First-principles data

Q: What does r2SCAN give for an indium dopant on a mercury site (site 1 of 4) in Cd3 Hg4 Te7 [#8] (substitution level 1/8)?
A: The lattice constant a is 33.20 Å, the lattice constant b is 4.691 Å, the lattice constant c is 6.579 Å, the mean distance from the doped site to its 4 nearest neighbours is 2.866 Å and the change in volume per atom is 1.278 %.

Q: What does r2SCAN give for a chlorine dopant on an oxygen site in Bi2 Ca4 O1 [#139] (substitution level 1/5)?
A: The lattice constant a is 4.797 Å, the lattice constant c is 16.69 Å, the mean distance from the doped site to its 4 nearest neighbours is 2.657 Å and the change in volume per atom is 3.741 %.